DFT results

Hf3CN2 (Immm), (010) surface, 4.6 Å film by revPBE (remark: doubtful: it includes the strain energy of another functional's geometry) → surface energy 1.52 J/m2